crystal; symmetry; theory; result
C14H11F2N3S; P-1, #2; r²SCAN+rVV10; "energy above the convex hull 334 meV atom⁻¹; cohesive energy per atom 5.02 eV/atom; density ρ 1.58 g/cm3"
SnMnKCl5; C2/c, #15; r²SCAN+U+rVV10; "number of 5p electrons per tin atom in filled states 1.3; number of 3p electrons per chlorine atom in filled states 5.6; centre of gravity of the occupied Cl 3p states with respect to the top of the valence band -2.91 eV"
Be2AuPt3; P4/mmm, #123; r²SCAN; ρλ along the worst axis 14.6 ×10⁻¹⁶ Ω m²
Mg3Ag4Sn2; C2/m; r²SCAN; "interband imaginary permittivity ε″ at 0.5 eV 30; interband imaginary permittivity ε″ at 0.75 eV 31; interband imaginary permittivity ε″ at 1 eV 36; interband imaginary permittivity ε″ at 1.25 eV 36; interband imaginary permittivity ε″ at 1.5 eV 31; interband imaginary permittivity ε″ at 2 eV 25"